First-principles data

## BaAgBiTe3 (P2_1/m, #11), in the BaAgBiSe3 lattice
hybrid DFT (HSE06) results
calculated band gap: 1.57 eV

## ZrGeO4 (Cmmm)
hybrid DFT (HSE06) results
calculated band gap: 3.08 eV

## Ga5P4As (R3m, #160)
DFT-PBEsol results
calculated band gap: 1.25 eV
measured: GaP0.8As0.2 (alloy, F-43m): band gap 2.06 eV (polycrystal, indirect, photovoltaic and luminescence)

## Pb3SnS4 (R-3m)
hybrid DFT (HSE06) results
calculated band gap: 0.53 eV